Computed values

formula, space group, system, functional, remark, result, measured
TiMoRh3Co3, "P4mm, #99", -0.8% isotropic strain within the (001) plane, DFT-PBEsol, -, volume 12.3 Å³ per atom, -
ordered Hg0.25Zn0.75S, "P3m1, #156", +0.75% isotropic strain within the (0001) plane, DFT-PBE, -, mean electron effective mass 0.12 electron masses, -
MgCd2HgTe4, Cm, -, HSE06@PBE, -, computed band gap 1.46 eV, -
Mn3Ag2Cu5, "P4/mmm, #123", +1.6% isotropic strain within the (001) plane, DFT-PBEsol, -, lattice constant a 2.859 Å; lattice constant c 16.11 Å; density 8.806 g/cm³; mean distance to the nearest neighbour 2.567 Å; shortest distance from Mn to its first shell of neighbours 2.521 Å; longest distance from Mn to its first shell of neighbours 3.068 Å, -
Mg2SnSiN4, I-4, "+1.6% uniaxial strain along [001], other dimensions held", DFT-PBE, -, mean distance to the nearest neighbour 1.906 Å; shortest distance from Mg to its first shell of neighbours 2.103 Å; longest distance from Mg to its first shell of neighbours 2.143 Å, -
metallic rhodium (Rh), -, -, optB88-vdW, -, density of states within about 0.2 eV of the Fermi level 1.374 states/eV per atom; mean Fermi velocity 5.862 10⁵ m/s; shear modulus (Hill average) 148.9 GPa; Young's modulus (Hill average) 375.1 GPa; elastic constant C11 409.8 GPa; elastic constant C12 184.6 GPa, "shear modulus 147 GPa (fcc), Young's modulus 379 GPa (293 K, low reliability), C11 413 GPa (single crystal), C12 194 GPa (single crystal)"
MgZn2O3, "I-4m2, #119", "+1% biaxial strain parallel to (100), zero out-of-plane strain", DFT-PBE, -, "energy relative to the unstrained cell 2.174 meV/atom; mean in-plane stress, positive in tension 2.724 GPa", -
Pb2PNbO6, Pmm2, -, MACE-MPA-0 (machine-learned potential), -, volume 15.3 Å³ per atom, -
InGe2SbS5, -, nanosheet, AM05, -, mean electron effective mass 0.22 electron masses, -
ScVH2, "Pmmm, #47", -, DFT-PBEsol, -, volume 10.1 Å³ per atom, -
Sn2MgIn, Fm-3m, on the lattice of Sn2AuIn, DFT-PBEsol, doubtful, density of states within about 0.2 eV of the Fermi level 0.483 states/eV per atom; mean Fermi velocity 9.029 10⁵ m/s, -
TaMoS2Se2, "P3m1, #156", -3% isotropic strain within the (0001) plane, PBE+D3(BJ), -, volume 18.3 Å³ per atom, -
tantalum(IV) carbide (TaC), "P-6m2, #187", lattice fixed to that of TaN, DFT-PBEsol, -, density of states within about 0.2 eV of the Fermi level 0.713 states/eV per atom; mean Fermi velocity 4.192 10⁵ m/s, -
titanium monoaluminide (TiAl), "P4/nmm, #129", -, optB86b-vdW, -, volume 16.3 Å³ per atom, -
Ge2Ga2Te5, "P-3m1, #164", +1.2% isotropic strain within the (0001) plane, r2SCAN+rVV10, -, lattice constant a 4.139 Å; lattice constant c 16.49 Å; density 6.261 g/cm³; mean distance to the nearest neighbour 2.825 Å; shortest distance from Te to its first shell of neighbours 2.729 Å; longest distance from Te to its first shell of neighbours 3.080 Å, -
AgCu5Al2, R-3m, -, DFT-PBE, -, formation energy -0.12 eV per atom, -
Nb2MnFe, "P4/mmm, #123", -, MACE-MPA-0 (machine-learned potential), -, formation energy -0.11 eV per atom, -
W2CGe, "P63/mmc, #194", -, DFT-PBEsol, without LO-TO splitting, highest zone-center phonon frequency 645 cm⁻¹, -
In3P2As, "Cm, #8", ordered Cm structure with 50% unlike-atom pairs, HSE06@PBE, -, computed smallest direct gap 0.927 eV, -
Ca4V2O9, "P63/m, #176", -, PBE+U, -, largest spin moment on one atom 0.000 μB, -
α-quartz SiO2, P3221, +1% uniaxial strain along [1-100], non-SCC DFTB (tight binding), -, "energy relative to the unstrained cell 0.243 meV/atom; uniaxial stress, positive in tension 0.636 GPa", -
VAg3, Pm-3m, +0.5% uniaxial strain along [111], DFT-PBE, -, net magnetic moment 0.90 μB per atom, -
L10-ordered MnGa, -, +0.5% isotropic strain within the (001) plane, DFT (LDA), -, computed band gap 0.00 eV, -
CrNiSe2, "P-3m1, #164", -, MACE-MPA-0 (machine-learned potential), -, bulk modulus 85 GPa, -